Within EAM (force field), Au2Ag3 in Immm, No. 71 (+5.4% shear strain between [010] and [100]) is found to have an E(ε) − E(0) of 7.683 meV/atom and a shear stress τ of 2.720 GPa.